[TPSS] CaZn2As2 [P-3m1]: theoretical electronic band gap = 0.61 eV
[PBE] trigonal Al2NP [P3m1]: isotropic shear modulus μ (Hill approximation) = 56.74 GPa, E_Hill = 145.5 GPa, elastic modulus C11 = 179.2 GPa, elastic modulus C12 = 76.83 GPa, elastic modulus C13 = 61.54 GPa, elastic modulus C33 = 248.7 GPa
[HSE06] trigonal HgBe2STe2 [P3m1]: theoretical electronic band gap = 0.53 eV
[PET-OMAD-S (machine-learned potential)] trigonal Mo2S2SeTe [P3m1] (remark: doubtful: it includes the strain energy of another functional's geometry): formation energy from the elements = -0.70 eV atom⁻¹
[r²SCAN] tetragonal MnPtCoPd [P4mm], constrained to the MnFeCoPd lattice: magnetization M = 1.66 μB per atom
[PBEsol] monoclinic Cu4O2SeS [P2], (001) biaxial strain, ε = -2.25%: average volume per atom = 13.8 A^3/atom
[SevenNet-0 (machine-learned potential)] monoclinic Fe2GaSb [P2_1]: softest optical mode frequency at q = 0 (negative if unstable) = 75.13 cm^-1
[PBEsol] cubic Ga4PN3 [P-43m], (111) biaxial strain, ε = -1%: a-axis length = 4.719 Å, mass per unit volume = 5.562 g/cm3, average nearest-neighbor distance = 2.018 Å, distance from gallium to the closest atom in its first coordination shell = 1.989 Å, maximum first-shell Ga–neighbour separation r_max = 2.211 Å, (111) out-of-plane strain = 0.529 %
[PBE] Fe5Co3Pt2 [P4/mmm] (remark: doubtful: it includes the strain energy of another functional's geometry): formation energy from the elements = -0.13 eV atom⁻¹
[r²SCAN] trigonal Cu2InAlO4 [P-3m1]: theoretical electronic band gap = 1.04 eV
[LDA] SnSi4Ge5 [Cm]: average volume per atom = 21.7 A^3/atom
[PBE] Sc2Co2N3Cl3 [P-6m2] (remark: not the ground state; doubtful): largest on-site spin moment = 1.955 μ_B